Simulation summary

## monoclinic HfO₂, C interstitial defect, net spin moment: 0 μB for charge +2, 1 μB for charge +1
HSE06 hybrid DFT results
remark: such values missed their lab check
emission linewidth at 0 K for electron capture by the +2 charge state: 0.52 eV